DFT results

We ran LDA on N2 Nb1 Zr1 in I4₁/amd ((001) plane strained biaxially by +3%) and found that its density of states at the Fermi level is 0.459 states/eV per atom and its mean in-plane stress, positive in tension is 18.70 GPa.